Calculated properties

r²SCAN predicts that V2Al in Cmcm (+2% biaxial strain in the (010) plane) has a d_max from V to its first coordination shell of 3.090 Å and an ε_zz (z normal to the (010) plane) of -2.567 %.

r²SCAN predicts that VInO4 in No. 63 (uniaxial strain ε = +1.6% along [100]) has a d_max from V to its first coordination shell of 1.779 Å and an average transverse strain of -0.705 %.

r²SCAN+D3(BJ) gives V2WTaS8 in No. 25 ((010) plane strained biaxially by +2.4%) a d_max from V to its first coordination shell of 2.430 Å and an ε_zz (z normal to the (010) plane) of -0.763 %.

r²SCAN predicts that VNi in P21/m (-1.6% uniaxial strain along [010]) has a d_max from V to its first coordination shell of 2.787 Å and an average transverse strain of 0.443 %.

r²SCAN gives Mn2V3TaTi4 in No. 38 (uniaxial strain ε = +1% along [100]) a d_max from V to its first coordination shell of 3.292 Å and an average transverse strain of -0.329 %.

HSE06+D3 gives YVS4 in P-1 (at 3 GPa) a d_max from V to its first coordination shell of 2.145 Å and a volume change of -11.85 %.

r²SCAN predicts that Au5V in No. 10 ((001) plane strained biaxially by -0.75%) has a d_max from V to its first coordination shell of 2.896 Å and an ε_zz (z normal to the (001) plane) of 1.122 %.

r²SCAN gives RhV in No. 65 ((100) plane strained biaxially by +3%) a d_max from V to its first coordination shell of 2.872 Å and an ε_zz (z normal to the (100) plane) of -2.597 %.

r²SCAN gives V2Rh3 in Immm (at 12 GPa) a d_max from V to its first coordination shell of 2.877 Å and a volume change of -4.233 %.

r²SCAN predicts that PdNiV4 in No. 65 ((001) plane strained biaxially by +3%) has a d_max from V to its first coordination shell of 2.942 Å and an ε_zz (z normal to the (001) plane) of -4.173 %.

r²SCAN predicts that GaVTa in No. 74 ((100) plane strained biaxially by +0.5%) has a d_max from V to its first coordination shell of 2.539 Å and an ε_zz (z normal to the (100) plane) of -0.433 %.

HSE gives Ca5VO6 in C2/m (+1% uniaxial strain along [010]) (remark: not the ground state) a d_max from V to its first coordination shell of 2.293 Å and an average transverse strain of -0.224 %.

r²SCAN gives CrVB2 in No. 38 (at a pressure of 2.5 GPa) a d_max from V to its first coordination shell of 2.267 Å and a volume change of -0.813 %.

r²SCAN predicts that VAg2PO6 in No. 12 ((010) plane strained biaxially by -1%) has a d_max from V to its first coordination shell of 1.691 Å and an ε_zz (z normal to the (010) plane) of 0.485 %.

HSE gives VMgO3 in No. 63 ((100) plane strained biaxially by +1.6%) a d_max from V to its first coordination shell of 1.639 Å and an ε_zz (z normal to the (100) plane) of -0.717 %.

r²SCAN predicts that PtVGe in No. 11 ((100) plane strained biaxially by +3%) has a d_max from V to its first coordination shell of 3.007 Å and an ε_zz (z normal to the (100) plane) of -3.367 %.

r²SCAN predicts that VTl3O4 in No. 44 (uniaxial strain ε = -1.5% along [100]) has a d_max from V to its first coordination shell of 1.727 Å and an average transverse strain of 0.557 %.

r²SCAN gives PdV5 in No. 65 (uniaxial strain ε = -2.25% along [001]) a d_max from V to its first coordination shell of 3.106 Å and an average transverse strain of 0.733 %.

HSE predicts that MgLiVO4 in Cmcm (at 2.5 GPa) has a d_max from V to its first coordination shell of 1.732 Å and a volume change of -2.271 %.

r²SCAN gives VP2 in C2/m (-1.6% uniaxial strain along [001]) a d_max from V to its first coordination shell of 3.122 Å and an average transverse strain of 0.290 %.

HSE predicts that MgV2O6 in C2/m (-1.6% biaxial strain in the (010) plane) has a d_max from V to its first coordination shell of 2.001 Å.